Calculated properties

compound; case; theory; remark; result
the reaction 1/2 [RhCl(CO)2]2(g) + 1/3 H2(g) → Rh(s) + 2 CO(g) + 2/3 HCl(g) + 1/3 Cl(g); -; RPBE//rev-vdW-DF2; this method missed its lab check, putting depositions too far uphill; reaction free energy at 400 °C with each gas at 1 bar 0.32 eV
the reaction Sc(Me-amd)3(g) + 3 Al(C2H5)3(g) → Al3Sc(s) + 3 CH3CHNCH3(g) + 9 C2H4(g) + 3 HCN(g) + 6 H2(g); Me-amd: N,N'-dimethylacetamidinate; RPBE//rev-vdW-DF2; this method missed its lab check, putting depositions too far uphill; reaction free energy at 200 °C with each gas at 1 bar 0.31 eV